{"compound": "KLuSe2", "space_group": "Fd-3m, #227", "method": "r²SCAN", "computed smallest direct band-gap energy Eg,dir [eV]": 2.20}
{"compound": "rhombohedral titanium trifluoride", "space_group": "R-3c, #167", "method": "r²SCAN", "maximum magnetic moment on an individual atom [μ_B]": 0.72, "μ_0M_s [T]": 0.21, "energy of the lowest non-ferromagnetic order relative to the ferromagnetic state [meV per magnetic atom]": 2}
{"compound": "CoNi4Zn2Al3", "space_group": "P4/mmm", "system": "no spin", "method": "r²SCAN", "crystal density [g cm⁻³]": 7.25, "cohesive energy [eV per atom]": 4.18, "N(EF) [per eV per atom]": 0.46}
{"compound": "Hg5Te2Br12", "space_group": "P1, #1", "method": "HSE", "computed energy gap [eV]": 2.34}
{"compound": "NaMn2HO2", "space_group": "Imm2, #44", "method": "r²SCAN", "crystal density [g cm⁻³]": 3.52, "energy relative to the most stable decomposition products [meV/atom]": 46, "cohesive energy [eV per atom]": 3.95}
{"compound": "Nb3B", "space_group": "Pm-3n, #223", "method": "r²SCAN", "atomic volume [A^3/atom]": 15.2}
{"compound": "Co3Be3BP2", "space_group": "P-62m", "method": "r²SCAN", "formation enthalpy [eV per atom]": -0.16}
{"compound": "LuOI", "space_group": "Pmmn", "method": "r2SCAN+rVV10", "formation enthalpy [eV per atom]": -2.89}
{"compound": "Li6Ca3Mg2O8", "space_group": "R3m", "method": "r²SCAN", "crystal density [g cm⁻³]": 2.94, "cohesive energy [eV per atom]": 4.73}
{"compound": "CaCuSn", "space_group": "Imm2", "method": "r²SCAN", "magnetic moment [μ_B/atom]": 0.00}
{"compound": "PbHgF6", "space_group": "R-3, #148", "method": "r2SCAN+rVV10", "crystal density [g cm⁻³]": 7.09, "cohesive energy [eV per atom]": 3.07}
{"compound": "NiFe2O4 (nickel ferrite)", "space_group": "P-1, #2", "experiment": "NiFe2O4 (Fd-3m): ordered moment 4.73 μB (for Fe, octahedral site, neutron diffraction), saturation magnetisation 0.335 T", "method": "r2SCAN+U", "maximum magnetic moment on an individual atom [μ_B]": 3.94, "μ_0M_s [T]": 0.00, "energy of the lowest non-ferromagnetic order relative to the ferromagnetic state [meV per magnetic atom]": -168}
{"compound": "BaSr2W2O9", "space_group": "R-3m", "method": "r²SCAN", "formation enthalpy [eV per atom]": -2.89}
{"compound": "KSrRu2O6", "space_group": "I4/mmm", "method": "r²SCAN", "formation enthalpy [eV per atom]": -1.72}
{"compound": "KAg8Mn4Cl24", "space_group": "C2/m, #12", "method": "r2SCAN+U+rVV10", "crystal density [g cm⁻³]": 3.58, "energy relative to the most stable decomposition products [meV/atom]": 50, "N(EF) [per eV per atom]": 0.43}
{"compound": "Cs2BaCaCl6", "space_group": "Fm-3m", "method": "r2SCAN0", "atomic volume [A^3/atom]": 36.7}